First-principles data

Within DFT (r2SCAN), orthorhombic Ag3 Sb1 in Cmcm, No. 63 (element: Sb) is found to have a ¹²¹Sb Mössbauer IS range among sites of 0.00 mm/s and a nuclear quadrupole coupling constant (NQCC) of ¹²¹Sb of 0.07 mm/s.